Calculated properties

gas-phase reaction ScCl₃(OH₂)⁻ → ScCl₃⁻ + H₂O; ωB97M-V//ωB97X-D3(BJ) (remark: not checked against measurements); ΔE of dissociation at 0 K 0.40 eV
reaction AsOI⁺(g) → AsO(g) + I⁺(g); ωB97M-V//ωB97X-D3(BJ) (remark: not checked against measurements); ΔE of dissociation at 0 K 2.95 eV
the gas-phase dissociation NbOF⁻ → NbF⁻ + O; ωB97M-V//ωB97X-D3(BJ) (remark: not checked against measurements; a ground state's spin is unsure); ΔE of dissociation at 0 K 7.83 eV
the gas-phase dissociation TiClBr⁻ → TiBr + Cl⁻; ωB97M-V//ωB97X-D3(BJ) (remark: not checked against measurements; a ground state's spin is unsure; the ion may have a lower form); ΔE of dissociation at 0 K 2.75 eV
gas-phase dissociation WO2H(OiPr)⁻ → WO2H⁻ + OiPr; ωB97M-V//ωB97X-D3(BJ) (remark: not checked against measurements; a ground state's spin is unsure; spin-contaminated); ΔE of dissociation at 0 K 4.17 eV
the gas-phase dissociation BH2(OtBu)⁺ → BH2⁺ + OtBu; ωB97M-V//ωB97X-D3(BJ) (remark: not checked against measurements); ΔE of dissociation at 0 K 4.48 eV
the gas-phase dissociation Zn(SiH3)2⁺ → Zn(SiH3) + SiH3⁺; ωB97M-V//ωB97X-D3(BJ) (remark: not checked against measurements); ΔE of dissociation at 0 K 2.54 eV
reaction GaHFCl⁺(g) → GaHF(g) + Cl⁺(g); ωB97M-V//ωB97X-D3(BJ) (remark: not checked against measurements); ΔE of dissociation at 0 K 5.87 eV
ZrOBr₂⁺ → ZrBr₂⁺ + O (gas phase); ωB97M-V//ωB97X-D3(BJ) (remark: not checked against measurements); ΔE of dissociation at 0 K 4.62 eV
reaction Ta(NH₂)₄⁺(g) → Ta(NH₂)₃(g) + NH₂⁺(g); ωB97M-V//ωB97X-D3(BJ) (remark: not checked against measurements); ΔE of dissociation at 0 K 10.04 eV
gas-phase decomposition of the SiH₃SiH⁻ anion to SiH₃⁻ and neutral SiH; ωB97M-V//ωB97X-D3(BJ) (remark: not checked against measurements); ΔE of dissociation at 0 K 2.75 eV
the gas-phase dissociation CuHCl⁺ (rearranged) → CuCl + H⁺; ωB97M-V//ωB97X-D3(BJ) (remark: not checked against measurements); ΔE of dissociation at 0 K 7.64 eV